{"formula": "Mg2HgZnS4", "sg": "I-42m", "case": "+2.25% shear strain between [100] and [001]", "xc": "DFT (PBEsol)", "electron effective mass [m_e]": 0.19}
{"formula": "AlCuS2", "sg": "R-3m", "case": "on the lattice of ScCuS2", "xc": "DFT (PBEsol)", "electron effective mass [m_e]": 0.38, "experimental value": "unstrained AlCuS2 (I-42d): electron mass 0.12 m_e (single crystal, exciton reflectivity analysis)"}
{"formula": "Ba2CdPBi", "sg": "Cmc21", "xc": "AM05", "electron effective mass [m_e]": 0.10}
{"formula": "Rb2Li4UO6", "sg": "P-3m1", "xc": "r²SCAN+D3(BJ)-ATM", "remark": "doubtful", "electron effective mass [m_e]": 8.36}
{"formula": "Pb5CdSe6", "sg": "#12", "xc": "DFT (PBEsol)", "remark": "doubtful", "electron effective mass [m_e]": 0.17}
{"formula": "Pb2Cu2ZnO2S2", "sg": "#139", "xc": "HLE17", "electron effective mass [m_e]": 0.39}
{"formula": "ZnNbVO6", "sg": "Cm", "xc": "DFT (r2SCAN)", "remark": "doubtful", "electron effective mass [m_e]": 2.42}
{"formula": "Y2InGaC2O2", "sg": "#156", "xc": "DFT (PBEsol)", "electron effective mass [m_e]": 0.66}
{"formula": "InB3N4", "sg": "#38", "case": "-0.75% biaxial strain in the (010) plane", "xc": "TPSS", "electron effective mass [m_e]": 0.28}
{"formula": "AlGaTeSSe", "sg": "Pc", "xc": "DFT (r2SCAN)", "electron effective mass [m_e]": 0.64}
{"formula": "NaS", "sg": "#64", "case": "+1.5% shear strain between [100] and [010]", "xc": "DFT (r2SCAN)", "remark": "doubtful: it relaxed to a cell whose proportions differ from the given one's by over 8%", "electron effective mass [m_e]": 0.64}
{"formula": "C5Cl3MnO5Sn", "sg": "#14", "case": "-2% biaxial strain in the (001) plane", "xc": "DFT (LDA)", "electron effective mass [m_e]": 1.58}